Formula, Space group, measured, Functional, Result
triclinic Y4Si9, "P1, no. 1", -, r²SCAN+rVV10, calculated density 3.88 g/cc; energy relative to competing phases 69 meV per atom; energy of cohesion 5.22 eV atom⁻¹; DOS at the Fermi level 0.26 per eV per atom
triclinic ZrAs2O7, "P-1, no. 2", -, DFT-r2SCAN, calculated density 3.61 g/cc; energy relative to competing phases -26 meV per atom; energy of cohesion 5.14 eV atom⁻¹
monoclinic AlAg2NaF6, "P2_1/c, no. 14", -, r²SCAN+rVV10, calculated density 5.20 g/cc; energy relative to competing phases -8 meV per atom; energy of cohesion 4.33 eV atom⁻¹
BaCd4Al12Se9S12, Fmm2, -, DFT-r2SCAN, calculated density 3.55 g/cc; energy relative to competing phases 28 meV per atom; energy of cohesion 3.96 eV atom⁻¹
tetragonal Ti4KGeO2Te2, "P4mm, no. 99", -, DFT-r2SCAN, calculated density 4.85 g/cc; energy relative to competing phases 221 meV per atom; energy of cohesion 4.87 eV atom⁻¹; DOS at the Fermi level 0.32 per eV per atom
triclinic KCa6O8, "P-1, no. 2", -, DFT-r2SCAN, calculated density 3.00 g/cc; energy relative to competing phases 40 meV per atom; energy of cohesion 5.13 eV atom⁻¹
hexagonal InGeAsS, "P6_3mc, no. 186", -, r²SCAN+rVV10, calculated density 4.86 g/cc; energy of cohesion 3.56 eV atom⁻¹
Zr5Ir3C, P63/mcm, -, DFT-r2SCAN, calculated density 11.05 g/cc; energy relative to competing phases 78 meV per atom; energy of cohesion 7.22 eV atom⁻¹; DOS at the Fermi level 0.90 per eV per atom
tetragonal MgAg2SiTe4, "I-42m, no. 121", -, r²SCAN+rVV10, calculated density 5.24 g/cc; energy relative to competing phases 29 meV per atom; energy of cohesion 3.15 eV atom⁻¹
tetragonal BiNi2V, "P4/nmm, no. 129", -, DFT-r2SCAN, calculated density 9.36 g/cc; energy relative to competing phases 112 meV per atom; energy of cohesion 4.12 eV atom⁻¹; DOS at the Fermi level 0.60 per eV per atom
tetragonal ThNH, "P4/nmm, no. 129", -, DFT-r2SCAN, calculated density 8.64 g/cc; energy relative to competing phases 47 meV per atom; energy of cohesion 5.77 eV atom⁻¹
MgFe5O9, P-1, -, r²SCAN+U, calculated density 4.89 g/cc; energy relative to competing phases 55 meV per atom
monoclinic Cs3B4C32, "P2/m, no. 10", -, DFT-r2SCAN, calculated density 2.26 g/cc; energy relative to competing phases 13 meV per atom; energy of cohesion 7.03 eV atom⁻¹; DOS at the Fermi level 0.09 per eV per atom
RaSnAs2, I4/mcm, -, r²SCAN+rVV10, calculated density 6.91 g/cc; energy relative to competing phases 4 meV per atom; energy of cohesion 3.53 eV atom⁻¹
rhombohedral TlMgAs, "R-3m, no. 166", -, rev-vdW-DF2, calculated density 6.21 g/cc; energy relative to competing phases 9 meV per atom; DOS at the Fermi level 0.07 per eV per atom
rhombohedral Be6BCl3F12, "R3m, no. 160", -, DFT-r2SCAN, calculated density 2.13 g/cc; energy relative to competing phases 16 meV per atom; energy of cohesion 5.03 eV atom⁻¹
orthorhombic Al5Ni29P5, "Pmmm, no. 47", -, DFT-r2SCAN, calculated density 7.62 g/cc; energy relative to competing phases 26 meV per atom; energy of cohesion 4.81 eV atom⁻¹; DOS at the Fermi level 0.40 per eV per atom
monoclinic V4Mn3Ni3O16, "C2, no. 5", -, r²SCAN+U, calculated density 4.54 g/cc; energy relative to competing phases 2 meV per atom
trigonal In3LaK2B4SbN4, "P3m1, no. 156", -, DFT-r2SCAN, calculated density 3.58 g/cc; energy relative to competing phases 97 meV per atom; energy of cohesion 4.89 eV atom⁻¹; DOS at the Fermi level 0.29 per eV per atom
triclinic Ga4In3Cu4Ag4GdTeSe15, "P1, no. 1", -, r²SCAN+rVV10, calculated density 5.87 g/cc; energy relative to competing phases 51 meV per atom; energy of cohesion 3.59 eV atom⁻¹
cubic TaIn4F9, "P-43m, no. 215", -, r²SCAN+rVV10, calculated density 5.07 g/cc; energy relative to competing phases 217 meV per atom; energy of cohesion 4.28 eV atom⁻¹
orthorhombic CuAsSe, "Pnma, no. 62", "CuAsSe (Pbcn): density = 5.5 g/cm³ (single crystal, measured density)", r²SCAN+rVV10, calculated density 5.70 g/cc; energy relative to competing phases -29 meV per atom; energy of cohesion 3.46 eV atom⁻¹; DOS at the Fermi level 0.09 per eV per atom
Hf3Pt3Sb4, I-43d, -, DFT-r2SCAN, calculated density 12.85 g/cc; energy relative to competing phases 100 meV per atom; energy of cohesion 5.42 eV atom⁻¹
triclinic Ru11HClO47, "P1, no. 1", -, rev-vdW-DF2, calculated density 3.35 g/cc; energy relative to competing phases 29 meV per atom
Hf4TeSe7, P3m1, -, r²SCAN+rVV10, calculated density 7.39 g/cc; energy relative to competing phases 6 meV per atom; energy of cohesion 5.48 eV atom⁻¹
orthorhombic AgSmCaBaO5, "Pmc2_1, no. 26", -, DFT-r2SCAN, calculated density 6.54 g/cc; energy relative to competing phases 14 meV per atom
hexagonal Co11Zr3B4, "P6/mmm, no. 191", -, DFT-r2SCAN, calculated density 8.03 g/cc; energy relative to competing phases 93 meV per atom; energy of cohesion 5.53 eV atom⁻¹; DOS at the Fermi level 0.81 per eV per atom
trigonal InSe, "P-3m1, no. 164", InSe (phase not stated): density = 5.55 g/cm³, DFT-r2SCAN, calculated density 5.22 g/cc; energy relative to competing phases -56 meV per atom; energy of cohesion 3.14 eV atom⁻¹
monoclinic HfAs2O7, "Cc, no. 9", -, DFT-r2SCAN, calculated density 4.99 g/cc; energy of cohesion 5.18 eV atom⁻¹
KTh2Te2Se, P-3m1, -, DFT-PBEsol, calculated density 7.31 g/cc; energy relative to competing phases -27 meV per atom; DOS at the Fermi level 0.50 per eV per atom
orthorhombic NiTeO3, "Pnma, no. 62", -, r²SCAN+U, calculated density 6.63 g/cc; energy relative to competing phases 44 meV per atom
monoclinic Au7Cu11Si2, "Cm, no. 8", -, DFT-r2SCAN, calculated density 12.92 g/cc; DOS at the Fermi level 0.292 per eV per atom